Calculated properties

Calculations on Ni(CH$_{3}$)Cl* + H* → NiCl* + CH$_{4}$* on Al-terminated Ni$_{2}$Al$_{3}$(10$\bar{1}$1) with harmonic transition-state theory on r2SCAN+rVV10//rev-vdW-DF2 (remark: the same calculation in rev-vdW-DF2 missed its lab check on barriers; the saddle is only one stage's, and another may be higher; DFT didn't follow the whole path) yield a log10 of the forward rate constant in s⁻¹ at 200 °C, per site at unit coverages of -0.2, a log10 of the forward rate constant in s⁻¹ at 300 °C, per site at unit coverages of 2.1, a log10 of the forward rate constant in s⁻¹ at 400 °C, per site at unit coverages of 3.8 and a log10 of the reverse reaction rate per site in s⁻¹ at unit coverages and 300 °C of 2.6.
Calculations on the cleavage of CH$_{3}$C(CH$_{2}$)CH$_{2}$* into CH$_{3}$C(CH)CH$_{2}$* and H* on Al/Cu-terminated η2-CuAl(001) (setting with b shortest and a longest) with harmonic transition-state theory on RPBE//rev-vdW-DF2 yield a log10 k$_{fwd}$ (s⁻¹) at 200 °C of 0.6, a log10 k$_{fwd}$ (s⁻¹) at 300 °C of 2.8, a log10 k$_{fwd}$ (s⁻¹) at 400 °C of 4.4 and a log10 of the reverse reaction rate per site in s⁻¹ at unit coverages and 300 °C of 5.6.